PET-OMAD-S (machine-learned potential) predicts that CaAgSb (#62) ((001)-plane biaxial strain: +1.5%, cell clamped out of plane) has an E(ε) − E(0) of 3.712 meV atom⁻¹ and a ⟨σ_∥⟩ (tension positive) of 1.615 GPa.
DFT (LDA) predicts that Zr3NbCN3 (#123) has an electronic DOS in a window of about ±0.2 eV centered on the Fermi energy of 0.360 states/eV per atom.
sX-LDA predicts that C52H46S4 (#2) has a computed lowest direct band-gap energy E_dir of 2.304 eV.
DFT (PBEsol) predicts that Ag5Pd5Sn2 (Pmm2) (Pmm2 order with 17% unlike pairs) has a cell volume per atom of 16.4 Å^3/atom.
MACE-MPA-0 (machine-learned potential) gives Fe2PtCoNi4 (#123) a bulk modulus B_0 of 216 GPa.
DFT (LDA) predicts that GaAlN2 (#29) has an effective mass of electrons of 0.26 m₀.
DFT (r2SCAN) predicts that Hg3S2Se (#186) (+2% (0001) biaxial strain) has an E(ε) − E(0) of 5.768 meV atom⁻¹ and a ⟨σ_∥⟩ (tension positive) of 1.706 GPa.
DFT (r2SCAN) predicts that indium(III) antimonide (#63) has a reflectance at 589 nm of 68.30 %, a real refractive index (589 nm) of 3.621, a k at 589 nm of 4.933, a real refractive index (193 nm) of 0.776 and a k at 193 nm of 2.122. In experiments on InSb (zincblende, F-43m), the refractive index is 4 (infrared).